Simulation summary

rev-vdW-DF2 run on adsorbed CH2NH on silicon-terminated MoSi2(10-11) (hexagonal polymorph) (remark: this method missed its lab check) finished: adsorption energy (negative if bound) = -2.13 eV, formation energy (against CH4(g), NH3(g) and H2(g)) = 0.27 eV
scalar-relativistic ωB97M-V run on an isolated pair of neutral He and Ca atoms, lowest electronic state found, classical scattering by the repulsive part of the potential, by centre-of-mass energy (remark: not checked against measurements) finished: momentum-transfer cross section (at 100 eV) = 1.31 Å², momentum-transfer cross section (at 300 eV) = 0.585 Å², momentum-transfer cross section (at 1000 eV) = 0.207 Å², momentum-transfer cross section (at 3000 eV) = 0.0619 Å²